Calculated properties

crystal; symmetry; system; method; result
orthorhombic La₃Pt₂NiZnSn₂; Amm2, no. 38; -; DFT-PBEsol; ΔH_f -0.88 eV atom⁻¹
monoclinic LaZnF₅; C2/c, no. 15; neutral Cuᵢ defect, 28-atom cell; vdW-DF-cx; "total magnetization of the cell 1 Bohr magnetons; largest single-site spin moment (m_max) 0.375 Bohr magnetons"
Al8PAs7; R3; neutral As-on-Al antisite (site 4 of 4), 64-atom cell; hybrid DFT (HSE06); "theoretical maximum gap around the Fermi energy 1.085 eV; theoretical gap between the highest occupied and lowest unoccupied levels 1.085 eV"
NbVO5; Pnma; Zr substituting for V, 1 in 4; r2SCAN+D3(BJ)-ATM; "total magnetization of the cell 1 Bohr magnetons; largest single-site spin moment (m_max) 0.216 Bohr magnetons"